Simulation summary

1. AgO (space group P42/mmc): RPBE lattice constant a 3.349 Å, lattice constant c 5.613 Å